Computed values

Within DD-PBE0 on HSE06 geometries, the vacancy-vacancy pair (v$_{O}$–v$_{Zr}$) in ordered Hf$_{0.5}$Zr$_{0.5}$O$_{2}$ [No. 7] (polar orthorhombic phase, Hf and Zr in alternate (001) planes, charge -3, spin 1/2, on the O site with 1 Hf and 2 Zr at a mean 2.11 Å, about C1 symmetry, nucleus: Zr with 6 O at 2.00 to 2.28 Å, with the most spin) (remark: the isotropic part is numerically unsure by about 3 MHz; the isotropic part lacks core polarization) is found to have an isotropic ⁹¹Zr hyperfine coupling a of -75.3 MHz.